Relaxed structures from a DFT study of Ru(acac)2(CO)2 adsorbed on Al-terminated RuAl(100) precovered with 4.3 C2H5 per nm²

They can include metastable forms and reference structures, such as a clean host or a free molecule. Learned potentials proposed many of the starting structures, and made any amorphous part.

A slab (Al72C26H49O6Ru55), relaxed in rev-vdW-DF2 with the first 72 atoms held:
208
Lattice="12.6974 0 0 0 12.6974 0 0 0 32.5" pbc="T T F"
Al 0 0 6
Al 4.233 0 6
Al 8.465 0 6
Al 2.116 2.116 6
Al 6.349 2.116 6
Al 10.581 2.116 6
Al 0 4.233 6
Al 4.233 4.233 6
Al 8.465 4.233 6
Al 2.116 6.349 6
Al 6.349 6.349 6
Al 10.581 6.349 6
Al 0 8.465 6
Al 4.233 8.465 6
Al 8.465 8.465 6
Al 2.116 10.581 6
Al 6.349 10.581 6
Al 10.581 10.581 6
Ru 2.116 0 7.496
Ru 6.349 0 7.496
Ru 10.581 0 7.496
Ru 0 2.116 7.496
Ru 4.233 2.116 7.496
Ru 8.465 2.116 7.496
Ru 2.116 4.233 7.496
Ru 6.349 4.233 7.496
Ru 10.581 4.233 7.496
Ru 0 6.349 7.496
Ru 4.233 6.349 7.496
Ru 8.465 6.349 7.496
Ru 2.116 8.465 7.496
Ru 6.349 8.465 7.496
Ru 10.581 8.465 7.496
Ru 0 10.581 7.496
Ru 4.233 10.581 7.496
Ru 8.465 10.581 7.496
Al 0 0 8.993
Al 4.233 0 8.993
Al 8.465 0 8.993
Al 2.116 2.116 8.993
Al 6.349 2.116 8.993
Al 10.581 2.116 8.993
Al 0 4.233 8.993
Al 4.233 4.233 8.993
Al 8.465 4.233 8.993
Al 2.116 6.349 8.993
Al 6.349 6.349 8.993
Al 10.581 6.349 8.993
Al 0 8.465 8.993
Al 4.233 8.465 8.993
Al 8.465 8.465 8.993
Al 2.116 10.581 8.993
Al 6.349 10.581 8.993
Al 10.581 10.581 8.993
Ru 2.116 0 10.489
Ru 6.349 0 10.489
Ru 10.581 0 10.489
Ru 0 2.116 10.489
Ru 4.233 2.116 10.489
Ru 8.465 2.116 10.489
Ru 2.116 4.233 10.489
Ru 6.349 4.233 10.489
Ru 10.581 4.233 10.489
Ru 0 6.349 10.489
Ru 4.233 6.349 10.489
Ru 8.465 6.349 10.489
Ru 2.116 8.465 10.489
Ru 6.349 8.465 10.489
Ru 10.581 8.465 10.489
Ru 0 10.581 10.489
Ru 4.233 10.581 10.489
Ru 8.465 10.581 10.489
Al 10.568 10.579 11.948
Al 0.008 0.02 11.956
Al 8.456 0.005 11.965
Al 2.102 2.119 11.967
Al 6.359 2.119 11.984
Al 10.582 2.119 11.986
Al 4.237 4.232 11.99
Al 8.459 4.225 11.99
Al 12.676 4.237 11.987
Al 10.583 6.332 11.955
Al 2.121 6.35 11.95
Al 6.341 6.36 11.972
Al 4.247 8.444 11.989
Al 0.009 8.466 11.973
Al 8.454 8.462 11.99
Al 2.132 10.595 11.957
Al 6.353 10.584 11.98
Al 4.235 12.672 11.961
Ru 6.34 0.004 13.515
Ru 10.585 0.018 13.462
Ru 2.123 0.05 13.513
Ru 4.222 2.101 13.484
Ru 2.088 4.211 13.473
Ru 6.346 4.212 13.535
Ru 10.57 4.18 13.527
Ru 4.234 6.338 13.519
Ru 8.459 6.347 13.472
Ru 0 6.369 13.494
Ru 2.128 8.475 13.492
Ru 10.599 8.468 13.489
Ru 4.281 10.519 13.524
Ru 8.441 10.542 13.518
Ru 12.694 10.572 13.476
Ru 8.462 2.148 13.559
Ru 0 2.169 13.57
Ru 6.346 8.512 13.581
Al 0.003 0.008 14.733
Al 2.115 6.339 14.713
Al 10.575 6.332 14.716
Al 2.133 10.598 14.711
Al 10.567 10.596 14.732
Al 8.466 12.689 14.737
Al 6.35 6.356 14.76
Al 4.237 12.65 14.774
Al 6.303 2.119 14.938
Al 2.137 2.189 14.976
Al 4.215 4.184 14.953
Al 8.47 4.265 15.04
Al 8.503 8.419 15.036
Al 0.022 8.492 15.03
Al 10.573 2.062 15.065
Al 12.664 4.302 15.057
Al 4.23 8.423 15.107
Al 6.404 10.632 15.094
O 2.462 2.721 16.749
O 6.137 2.148 16.777
H 2.02 5.344 16.752
O 4.084 12.349 16.821
C 3.54 3.791 16.9
H 10.507 9.866 16.913
H 8.879 0.252 17.04
C 12.327 4.345 17.047
C 8.403 4.52 17.045
H 7.229 6.364 17.003
C 8.932 8.347 17.025
C 0.218 8.739 17.035
H 1.571 10.481 17.037
C 10.554 1.674 17.063
H 11.383 3.79 17.093
H 2.867 7.826 17.133
C 3.82 8.386 17.1
C 6.314 10.598 17.106
H 11.467 6.354 17.23
H 9.582 7.467 17.2
H 10.481 12.192 17.175
H 6.266 4.902 17.296
H 5.258 10.338 17.255
H 12.57 10.887 17.333
H 11.604 1.677 17.403
H 9.355 4.966 17.384
C 2.867 5.055 17.404
H 3.601 5.867 17.426
H 0.97 8.007 17.37
H 3.518 9.415 17.378
H 6.861 9.694 17.405
C 9.896 0.374 17.485
H 8.35 3.528 17.519
C 7.237 5.377 17.512
H 11.986 8.447 17.547
C 9.616 9.606 17.533
C 0.638 10.116 17.531
H 8.94 10.467 17.491
H 6.644 0.034 17.57
C 3.627 0.432 17.581
H 10.07 2.506 17.597
H 0.367 3.719 17.572
H 8.031 8.161 17.632
C 12.102 5.647 17.799
C 5.657 2.579 17.885
H 5.184 6.864 17.922
C 4.413 3.253 18.031
H 0.338 6.187 18.01
C 6.667 11.749 18.06
C 4.741 7.832 18.194
H 2.426 4.948 18.407
H 5.58 8.509 18.402
H 7.671 11.635 18.493
H 9.737 0.287 18.576
Ru 2.852 1.722 18.555
H 7.248 5.623 18.592
H 10.012 9.531 18.563
H 0.86 10.138 18.613
H 11.586 5.494 18.766
C 1.26 0.72 18.879
H 7.466 1.932 18.86
H 5.97 11.797 18.918
H 4.382 3.837 18.964
C 6.473 2.313 19.125
H 4.203 7.68 19.148
O 0.297 0.157 19.163
O 1.858 3.266 19.571
H 6.574 3.236 19.715
H 5.959 1.57 19.755
O 3.663 1.113 20.358
C 1.761 3.388 20.84
H 1.165 5.442 20.845
H 12.527 4.292 20.909
C 0.842 4.49 21.293
C 3.363 1.584 21.514
C 2.447 2.609 21.79
H 0.809 4.588 22.383
H 5.193 1.142 22.529
C 4.119 0.933 22.644
H 3.995 12.54 22.589
H 2.284 2.853 22.838
H 3.788 1.294 23.624

A slab (Al72C26H49O6Ru55), relaxed in rev-vdW-DF2 with the first 72 atoms held:
208
Lattice="12.6974 0 0 0 12.6974 0 0 0 32.5" pbc="T T F"
Al 0 0 6
Al 4.233 0 6
Al 8.465 0 6
Al 2.116 2.116 6
Al 6.349 2.116 6
Al 10.581 2.116 6
Al 0 4.233 6
Al 4.233 4.233 6
Al 8.465 4.233 6
Al 2.116 6.349 6
Al 6.349 6.349 6
Al 10.581 6.349 6
Al 0 8.465 6
Al 4.233 8.465 6
Al 8.465 8.465 6
Al 2.116 10.581 6
Al 6.349 10.581 6
Al 10.581 10.581 6
Ru 2.116 0 7.496
Ru 6.349 0 7.496
Ru 10.581 0 7.496
Ru 0 2.116 7.496
Ru 4.233 2.116 7.496
Ru 8.465 2.116 7.496
Ru 2.116 4.233 7.496
Ru 6.349 4.233 7.496
Ru 10.581 4.233 7.496
Ru 0 6.349 7.496
Ru 4.233 6.349 7.496
Ru 8.465 6.349 7.496
Ru 2.116 8.465 7.496
Ru 6.349 8.465 7.496
Ru 10.581 8.465 7.496
Ru 0 10.581 7.496
Ru 4.233 10.581 7.496
Ru 8.465 10.581 7.496
Al 0 0 8.993
Al 4.233 0 8.993
Al 8.465 0 8.993
Al 2.116 2.116 8.993
Al 6.349 2.116 8.993
Al 10.581 2.116 8.993
Al 0 4.233 8.993
Al 4.233 4.233 8.993
Al 8.465 4.233 8.993
Al 2.116 6.349 8.993
Al 6.349 6.349 8.993
Al 10.581 6.349 8.993
Al 0 8.465 8.993
Al 4.233 8.465 8.993
Al 8.465 8.465 8.993
Al 2.116 10.581 8.993
Al 6.349 10.581 8.993
Al 10.581 10.581 8.993
Ru 2.116 0 10.489
Ru 6.349 0 10.489
Ru 10.581 0 10.489
Ru 0 2.116 10.489
Ru 4.233 2.116 10.489
Ru 8.465 2.116 10.489
Ru 2.116 4.233 10.489
Ru 6.349 4.233 10.489
Ru 10.581 4.233 10.489
Ru 0 6.349 10.489
Ru 4.233 6.349 10.489
Ru 8.465 6.349 10.489
Ru 2.116 8.465 10.489
Ru 6.349 8.465 10.489
Ru 10.581 8.465 10.489
Ru 0 10.581 10.489
Ru 4.233 10.581 10.489
Ru 8.465 10.581 10.489
Al 2.11 6.373 11.939
Al 0.006 0.002 11.991
Al 8.466 0.005 11.993
Al 2.118 2.117 11.957
Al 6.368 2.095 11.953
Al 10.595 2.113 11.963
Al 4.253 4.239 11.97
Al 8.466 4.235 11.99
Al 12.69 4.222 11.954
Al 6.351 6.344 11.978
Al 10.553 6.352 11.959
Al 8.448 8.446 12.007
Al 4.237 8.464 11.994
Al 12.692 8.48 11.984
Al 2.109 10.604 11.966
Al 6.346 10.563 11.964
Al 10.585 10.581 11.953
Al 4.231 12.688 11.993
Ru 2.143 4.253 13.434
Ru 6.36 0.003 13.524
Ru 10.596 0.006 13.493
Ru 2.108 0.07 13.543
Ru 4.249 2.12 13.463
Ru 8.46 2.103 13.537
Ru 6.365 4.19 13.478
Ru 10.561 4.231 13.475
Ru 4.222 6.344 13.496
Ru 12.685 6.375 13.486
Ru 2.101 8.479 13.507
Ru 10.566 8.46 13.499
Ru 0 10.591 13.521
Ru 4.226 10.575 13.483
Ru 8.46 10.578 13.483
Ru 0.068 2.095 13.566
Ru 8.415 6.336 13.584
Ru 6.338 8.408 13.571
Al 10.603 2.116 14.738
Al 12.695 4.25 14.711
Al 10.561 6.344 14.749
Al 2.109 6.364 14.737
Al 2.119 10.615 14.748
Al 6.341 10.571 14.741
Al 10.573 10.582 14.732
Al 6.333 2.097 14.838
Al 2.243 2.244 14.937
Al 6.275 6.229 14.903
Al 4.254 4.224 14.995
Al 4.2 8.496 15.023
Al 12.675 8.478 15.03
Al 4.226 12.68 14.981
Al 8.493 4.204 15.056
Al 8.458 8.486 15.064
Al 8.488 12.686 15.058
Al 12.695 12.676 15.089
O 3.177 3.3 16.358
O 5.344 5.152 16.436
O 6.123 2.19 16.861
H 9.758 11.666 16.941
C 12.566 8.364 17.037
C 4.078 8.536 17.038
H 2.385 9.973 16.988
C 8.811 12.247 17.017
C 4.096 12.538 16.976
C 0.046 0.256 17.089
C 8.676 3.962 17.058
C 8.568 8.637 17.077
H 10.758 3.291 17.248
H 5.57 10.927 17.165
H 3.17 11.989 17.211
H 1.044 0.704 17.269
H 12.025 1.077 17.287
H 8.288 2.956 17.265
H 3.894 7.489 17.321
H 11.516 8.541 17.327
H 9.201 9.508 17.321
H 8.064 11.49 17.312
H 3.917 0.85 17.381
H 0.846 4.158 17.429
H 12.454 6.203 17.382
H 1.409 6.832 17.357
H 10.093 7.109 17.378
H 5.078 8.784 17.431
H 0.419 9.218 17.449
H 10.559 5.027 17.483
H 7.568 8.902 17.476
H 7.99 4.643 17.588
H 6.189 12.52 17.608
C 2.949 3.759 17.681
C 10.074 4.055 17.67
C 4.899 5.425 17.668
H 8.456 6.535 17.662
C 0.371 7.071 17.674
C 3.026 9.412 17.715
C 5.294 11.885 17.659
C 5.476 2.548 17.79
C 9.111 7.404 17.79
H 9.759 1.309 17.916
H 6.234 7.087 17.936
H 11.626 11.242 17.91
H 1.217 2.535 18.066
C 1.516 3.591 18.106
C 3.649 4.973 18.106
H 0.683 11.132 18.107
C 12.534 11.835 18.111
C 8.992 0.556 18.153
H 2.317 8.828 18.317
H 8.062 1.101 18.377
H 3.463 10.177 18.368
C 5.782 6.277 18.523
H 5.128 11.631 18.721
H 10.072 3.897 18.764
H 0.383 7.098 18.78
H 6.597 5.656 18.932
H 9.268 7.552 18.875
H 3.229 5.49 18.971
H 9.308 0.062 19.089
Ru 4.478 3.189 19.149
H 1.363 3.958 19.13
H 12.445 12.221 19.142
H 5.225 6.709 19.366
C 3.992 1.489 19.799
O 3.595 0.495 20.239
O 6.173 3.718 20.399
O 3.25 3.934 20.697
C 6.119 4.198 21.577
H 7.881 5.405 21.645
C 3.626 4.323 21.863
H 8.151 3.702 22.04
C 7.457 4.542 22.184
C 4.944 4.446 22.32
H 1.878 5.481 22.298
C 2.487 4.7 22.777
H 1.834 3.826 22.92
H 7.387 4.792 23.249
H 5.074 4.821 23.334
H 2.834 5.058 23.753

A slab (Al72C26H49O6Ru55), relaxed in rev-vdW-DF2 with the first 72 atoms held:
208
Lattice="12.6974 0 0 0 12.6974 0 0 0 32.5" pbc="T T F"
Al 0 0 6
Al 4.233 0 6
Al 8.465 0 6
Al 2.116 2.116 6
Al 6.349 2.116 6
Al 10.581 2.116 6
Al 0 4.233 6
Al 4.233 4.233 6
Al 8.465 4.233 6
Al 2.116 6.349 6
Al 6.349 6.349 6
Al 10.581 6.349 6
Al 0 8.465 6
Al 4.233 8.465 6
Al 8.465 8.465 6
Al 2.116 10.581 6
Al 6.349 10.581 6
Al 10.581 10.581 6
Ru 2.116 0 7.496
Ru 6.349 0 7.496
Ru 10.581 0 7.496
Ru 0 2.116 7.496
Ru 4.233 2.116 7.496
Ru 8.465 2.116 7.496
Ru 2.116 4.233 7.496
Ru 6.349 4.233 7.496
Ru 10.581 4.233 7.496
Ru 0 6.349 7.496
Ru 4.233 6.349 7.496
Ru 8.465 6.349 7.496
Ru 2.116 8.465 7.496
Ru 6.349 8.465 7.496
Ru 10.581 8.465 7.496
Ru 0 10.581 7.496
Ru 4.233 10.581 7.496
Ru 8.465 10.581 7.496
Al 0 0 8.993
Al 4.233 0 8.993
Al 8.465 0 8.993
Al 2.116 2.116 8.993
Al 6.349 2.116 8.993
Al 10.581 2.116 8.993
Al 0 4.233 8.993
Al 4.233 4.233 8.993
Al 8.465 4.233 8.993
Al 2.116 6.349 8.993
Al 6.349 6.349 8.993
Al 10.581 6.349 8.993
Al 0 8.465 8.993
Al 4.233 8.465 8.993
Al 8.465 8.465 8.993
Al 2.116 10.581 8.993
Al 6.349 10.581 8.993
Al 10.581 10.581 8.993
Ru 2.116 0 10.489
Ru 6.349 0 10.489
Ru 10.581 0 10.489
Ru 0 2.116 10.489
Ru 4.233 2.116 10.489
Ru 8.465 2.116 10.489
Ru 2.116 4.233 10.489
Ru 6.349 4.233 10.489
Ru 10.581 4.233 10.489
Ru 0 6.349 10.489
Ru 4.233 6.349 10.489
Ru 8.465 6.349 10.489
Ru 2.116 8.465 10.489
Ru 6.349 8.465 10.489
Ru 10.581 8.465 10.489
Ru 0 10.581 10.489
Ru 4.233 10.581 10.489
Ru 8.465 10.581 10.489
Al 2.111 6.373 11.94
Al 0.007 0.002 11.991
Al 8.466 0.005 11.993
Al 2.118 2.117 11.957
Al 6.368 2.094 11.952
Al 10.596 2.113 11.962
Al 4.252 4.24 11.97
Al 8.468 4.236 11.989
Al 12.691 4.222 11.955
Al 6.351 6.345 11.978
Al 10.553 6.353 11.959
Al 8.448 8.446 12.007
Al 4.238 8.466 11.995
Al 12.692 8.48 11.984
Al 2.11 10.605 11.967
Al 6.345 10.562 11.964
Al 10.585 10.581 11.952
Al 4.23 12.689 11.993
Ru 2.143 4.254 13.436
Ru 6.36 0.002 13.523
Ru 10.596 0.006 13.493
Ru 2.108 0.072 13.545
Ru 4.25 2.121 13.464
Ru 8.462 2.103 13.534
Ru 6.367 4.191 13.474
Ru 10.564 4.231 13.475
Ru 4.223 6.346 13.496
Ru 12.686 6.376 13.486
Ru 2.101 8.479 13.506
Ru 10.566 8.46 13.498
Ru 0 10.592 13.521
Ru 4.226 10.578 13.485
Ru 8.46 10.578 13.482
Ru 0.069 2.096 13.567
Ru 8.416 6.336 13.584
Ru 6.338 8.408 13.573
Al 10.604 2.116 14.738
Al -0.001 4.251 14.712
Al 10.562 6.345 14.749
Al 2.11 6.366 14.738
Al 2.12 10.617 14.749
Al 6.341 10.571 14.742
Al 10.573 10.583 14.731
Al 6.335 2.098 14.833
Al 2.246 2.248 14.94
Al 6.276 6.229 14.904
Al 4.257 4.226 14.992
Al 4.198 8.499 15.023
Al 12.676 8.478 15.029
Al 4.227 12.684 14.986
Al 8.497 4.204 15.055
Al 8.459 8.487 15.064
Al 8.488 12.687 15.057
Al 12.695 12.677 15.089
O 3.196 3.311 16.369
O 5.365 5.165 16.422
O 6.141 2.191 16.847
H 9.753 11.66 16.938
C 12.566 8.363 17.036
C 4.07 8.559 17.038
H 2.382 10.004 16.971
C 8.809 12.245 17.015
C 4.097 12.562 16.984
C 0.044 0.264 17.09
C 8.685 3.957 17.056
C 8.579 8.635 17.076
H 10.77 3.293 17.245
H 5.562 10.943 17.176
H 3.166 12.021 17.222
H 1.041 0.713 17.269
H 12.022 1.085 17.284
H 8.304 2.947 17.258
H 3.89 7.515 17.334
H 11.515 8.534 17.325
H 9.218 9.502 17.32
H 8.059 11.49 17.31
H 3.927 0.877 17.382
H 12.47 6.201 17.379
H 1.42 6.843 17.361
H 10.102 7.104 17.368
H 5.068 8.817 17.428
H 0.412 9.222 17.448
H 0.867 4.141 17.475
H 10.564 5.028 17.491
H 7.583 8.904 17.482
H 7.995 4.63 17.592
H 8.465 6.528 17.644
H 6.188 12.532 17.621
C 2.981 3.778 17.691
C 10.082 4.052 17.67
C 4.923 5.449 17.656
C 0.379 7.074 17.674
C 3.015 9.439 17.704
C 5.29 11.902 17.669
C 5.509 2.569 17.778
C 9.119 7.397 17.781
H 9.766 1.301 17.917
H 6.234 7.134 17.889
H 11.62 11.254 17.913
H 1.278 2.529 18.115
C 1.56 3.59 18.143
C 3.673 5.001 18.098
H 0.677 11.141 18.11
C 12.53 11.845 18.113
C 8.996 0.551 18.154
H 2.297 8.857 18.298
H 8.069 1.1 18.38
H 3.448 10.202 18.362
C 5.803 6.323 18.49
H 5.121 11.651 18.732
H 10.079 3.886 18.763
H 0.387 7.1 18.781
H 6.635 5.719 18.891
H 9.275 7.535 18.868
H 3.258 5.521 18.963
H 9.311 0.054 19.088
Ru 4.547 3.24 19.145
H 12.442 12.233 19.143
H 1.42 3.961 19.168
H 5.253 6.754 19.338
C 4.069 1.549 19.828
O 3.68 0.558 20.278
O 6.286 3.778 20.33
O 3.376 4.029 20.716
H 8.058 5.495 21.43
C 6.277 4.315 21.484
C 3.795 4.473 21.847
H 8.315 3.813 21.911
C 7.639 4.671 22.029
C 5.13 4.613 22.25
H 2.086 5.681 22.299
C 2.692 4.901 22.782
H 2.025 4.046 22.97
H 7.605 4.98 23.08
H 5.297 5.037 23.239
H 3.075 5.28 23.736

A slab (Al72C26H49O6Ru55), relaxed in rev-vdW-DF2 with the first 72 atoms held:
208
Lattice="12.6974 0 0 0 12.6974 0 0 0 32.5" pbc="T T F"
Al 0 0 6
Al 4.233 0 6
Al 8.465 0 6
Al 2.116 2.116 6
Al 6.349 2.116 6
Al 10.581 2.116 6
Al 0 4.233 6
Al 4.233 4.233 6
Al 8.465 4.233 6
Al 2.116 6.349 6
Al 6.349 6.349 6
Al 10.581 6.349 6
Al 0 8.465 6
Al 4.233 8.465 6
Al 8.465 8.465 6
Al 2.116 10.581 6
Al 6.349 10.581 6
Al 10.581 10.581 6
Ru 2.116 0 7.496
Ru 6.349 0 7.496
Ru 10.581 0 7.496
Ru 0 2.116 7.496
Ru 4.233 2.116 7.496
Ru 8.465 2.116 7.496
Ru 2.116 4.233 7.496
Ru 6.349 4.233 7.496
Ru 10.581 4.233 7.496
Ru 0 6.349 7.496
Ru 4.233 6.349 7.496
Ru 8.465 6.349 7.496
Ru 2.116 8.465 7.496
Ru 6.349 8.465 7.496
Ru 10.581 8.465 7.496
Ru 0 10.581 7.496
Ru 4.233 10.581 7.496
Ru 8.465 10.581 7.496
Al 0 0 8.993
Al 4.233 0 8.993
Al 8.465 0 8.993
Al 2.116 2.116 8.993
Al 6.349 2.116 8.993
Al 10.581 2.116 8.993
Al 0 4.233 8.993
Al 4.233 4.233 8.993
Al 8.465 4.233 8.993
Al 2.116 6.349 8.993
Al 6.349 6.349 8.993
Al 10.581 6.349 8.993
Al 0 8.465 8.993
Al 4.233 8.465 8.993
Al 8.465 8.465 8.993
Al 2.116 10.581 8.993
Al 6.349 10.581 8.993
Al 10.581 10.581 8.993
Ru 2.116 0 10.489
Ru 6.349 0 10.489
Ru 10.581 0 10.489
Ru 0 2.116 10.489
Ru 4.233 2.116 10.489
Ru 8.465 2.116 10.489
Ru 2.116 4.233 10.489
Ru 6.349 4.233 10.489
Ru 10.581 4.233 10.489
Ru 0 6.349 10.489
Ru 4.233 6.349 10.489
Ru 8.465 6.349 10.489
Ru 2.116 8.465 10.489
Ru 6.349 8.465 10.489
Ru 10.581 8.465 10.489
Ru 0 10.581 10.489
Ru 4.233 10.581 10.489
Ru 8.465 10.581 10.489
Al 2.123 6.349 11.946
Al 0.006 0.016 11.965
Al 8.47 0.009 11.96
Al 2.1 2.121 11.969
Al 6.36 2.116 11.976
Al 10.589 2.123 11.993
Al 4.234 4.23 11.985
Al 8.465 4.23 11.987
Al 12.675 4.229 11.993
Al 10.578 6.337 11.959
Al 6.339 6.362 11.97
Al 4.249 8.441 11.988
Al 8.457 8.462 11.991
Al 12.695 8.47 11.976
Al 2.126 10.6 11.957
Al 6.355 10.573 11.972
Al 10.575 10.582 11.959
Al 4.226 12.673 11.953
Ru 10.591 0.029 13.485
Ru 2.121 0.057 13.523
Ru 4.223 2.092 13.479
Ru 2.098 4.218 13.48
Ru 6.345 4.207 13.509
Ru 10.563 4.193 13.542
Ru 4.234 6.334 13.523
Ru 8.455 6.353 13.476
Ru 12.692 6.364 13.478
Ru 2.124 8.474 13.478
Ru 10.591 8.468 13.515
Ru 4.279 10.525 13.51
Ru 8.445 10.548 13.509
Ru 12.696 10.566 13.498
Ru 6.346 12.688 13.478
Ru 0.01 2.167 13.581
Ru 8.466 2.156 13.553
Ru 6.345 8.513 13.581
Al 8.468 0.006 14.723
Al 2.108 6.341 14.705
Al 10.572 6.332 14.736
Al 2.137 10.598 14.707
Al 0.005 0.007 14.755
Al 6.345 6.351 14.752
Al 10.568 10.601 14.752
Al 4.246 12.643 14.76
Al 6.312 2.099 14.908
Al 4.248 4.163 14.947
Al 2.151 2.211 14.988
Al 8.436 4.277 15.04
Al 8.485 8.435 15.049
Al 0.024 8.462 15.035
Al 10.577 2.109 15.075
Al 12.651 4.297 15.059
Al 4.21 8.413 15.085
Al 6.375 10.606 15.085
O 6.193 1.958 16.743
O 2.484 2.807 16.749
H 2.722 5.736 16.83
O 4.155 12.276 16.829
C 3.683 3.745 16.925
H 7.977 11.051 16.873
H 6.733 12.281 16.913
C 8.159 4.531 17.031
C 12.679 4.655 17.048
H 6.921 6.34 16.987
C 0.297 8.507 17.041
C 4.003 8.935 17.029
H 3.002 9.406 17.038
H 10.402 9.73 17.025
C 6.884 11.187 16.98
C 10.599 1.902 17.084
H 5.995 4.816 17.056
H 10.984 6.083 17.057
C 8.716 8.303 17.063
H 4.695 9.791 17.055
H 0.873 5.284 17.169
H 9.072 7.272 17.236
H 1.18 7.87 17.246
H 1.27 10.485 17.172
H 8.783 0.706 17.34
H 10.275 12.439 17.293
H 11.658 1.869 17.395
C 6.91 5.309 17.414
C 3.584 0.36 17.51
H 10.192 2.823 17.529
H 8.137 3.532 17.497
H 9.032 5.043 17.452
C 3.255 5.068 17.533
H 12.151 8 17.535
H 7.724 8.346 17.543
C 9.847 0.698 17.645
H 0.221 3.727 17.589
C 11.519 5.365 17.728
C 9.669 9.287 17.742
C 0.499 9.875 17.69
H 12.278 10.483 17.66
H 4.168 5.609 17.812
C 5.679 2.303 17.866
C 4.488 3.054 18.026
H 10.761 4.657 18.084
H 9.143 10.134 18.203
H 5.085 7.545 18.349
C 4.163 8.151 18.332
H 2.617 4.957 18.423
C 6.487 10.736 18.388
Ru 2.784 1.649 18.466
H 6.79 5.476 18.503
H 3.316 7.471 18.504
H 10.29 8.823 18.525
H 6.562 9.647 18.519
H 11.835 5.98 18.59
H 5.453 11.016 18.64
C 1.151 0.69 18.688
H 0.819 9.815 18.746
H 9.85 0.652 18.751
O 0.197 0.085 18.909
H 4.467 3.554 19.007
H 6.522 0.734 19.052
C 6.417 1.829 19.087
H 7.435 2.25 19.077
H 4.211 8.825 19.205
H 7.139 11.192 19.158
O 1.892 3.226 19.513
H 5.906 2.114 20.013
O 3.468 0.895 20.275
C 1.737 3.298 20.78
H 12.62 4.425 20.751
H 1.385 5.404 20.902
C 0.909 4.469 21.238
C 3.129 1.324 21.437
C 2.287 2.41 21.721
H 0.783 4.495 22.326
H 4.839 0.564 22.478
H 3.438 12.183 22.488
C 3.743 0.54 22.569
H 2.084 2.613 22.771
H 3.451 0.93 23.55
